Calculated properties

compound, symmetry, functional, remark, result, experiment
FeNi3, "I4/mmm, #139", r²SCAN+rVV10, -, average Fermi velocity 2.829 10⁵ m/s; spin polarization P close to the Fermi level -67.54 %; largest local spin magnetic moment μ_spin 3.120 μ_B, "FeNi3 (Cu3Au type, Pm-3m): ordered moment = 2.97 μB (for Fe, ordered, neutron diffraction)"
L12 AgPt3, "Pm-3m, #221", SCAN, -, average Fermi velocity 4.199 10⁵ m/s, -
LiNbPt2, "P4/mmm, #123", TPSS, doubtful, average Fermi velocity 5.467 10⁵ m/s, -
AuSnSb, F-43m, LDA, -, average Fermi velocity 7.099 10⁵ m/s, -